Computed values

We ran DD-r2SCAN + one-dimensional multiphonon theory with HSE06 coupling on the Sc_Hf–Hᵢ pair in m-HfO₂ (total magnetic moment 1 μB for q = -1 and 0 μB for q = -2) (remark: one charge is never the lowest (negative U); the pair isn't bound at some charges; one vibration describes it poorly; the carrier changes its orbital on the way; from an extrapolated curve; such values missed their lab check badly, and real capture can be far faster) and found that its σn(T = 300 K) for direct multiphonon capture of an electron at a defect of charge -1 is 3.2e-16 cm².